Simulation summary

With r²SCAN, we obtain for C1 Dy1 Rh3 (#221) (remark: metallic, and in good metals electrons carry most of the heat) a bulk over shear modulus of 2.60, a longitudinal sound speed of 5.39 km/s, a transverse sound speed of 2.72 km/s, a mean sound speed of 3.05 km/s, a Debye temperature of 374 K and a minimum lattice thermal conductivity of 1.0 W/(m K).
With r²SCAN, we obtain for Mo2Sb3 (C2/m) (remark: metallic, and in good metals electrons carry most of the heat) a bulk over shear modulus of 1.60, a longitudinal sound speed of 4.84 km/s, a transverse sound speed of 2.83 km/s, a mean sound speed of 3.14 km/s, a Debye temperature of 337 K and a minimum lattice thermal conductivity of 0.76 W/(m K).
Calculations on Ir1 Si2 Sr2 (#12) with r²SCAN (remark: metallic, and in good metals electrons carry most of the heat) yield a bulk over shear modulus of 1.47, a longitudinal sound speed of 4.22 km/s, a transverse sound speed of 2.52 km/s, a mean sound speed of 2.79 km/s, a Debye temperature of 289 K and a minimum lattice thermal conductivity of 0.62 W/(m K).
With r2SCAN+rVV10, we obtain for Ba6IrO2 (C2/m) (remark: metallic, and in good metals electrons carry most of the heat) a bulk over shear modulus of 1.74, a longitudinal sound speed of 2.10 km/s, a transverse sound speed of 1.20 km/s, a mean sound speed of 1.33 km/s, a Debye temperature of 113 K and a minimum lattice thermal conductivity of 0.20 W/(m K).